First-principles data

| crystal | space group | case | theory | remark | result |
|---|---|---|---|---|---|
| magnesium iron oxide MgFe2O3 | No. 139 | (001) surface plane, 6.4 Å thick | DFT-PBEsol | - | surface energy per unit area 1.09 J m⁻² |
| scheelite-type BaWO4(001) | No. 88 | 12.9 Å thick | PET-MAD-S 1.6 (machine-learned potential) | - | surface energy per unit area 0.46 J m⁻² |
| ordered Ga0.25Al0.75N | No. 156 | (0001) biaxial strain, ε_∥ = +3% | DFT-PBEsol | - | length of lattice vector a 3.224 Å; unit cell dimension c 9.912 Å |
| HfSTe | No. 156 | 2D sheet, number of layers: 5 | PBE+D3(BJ) | doubtful | WF 4.80 eV |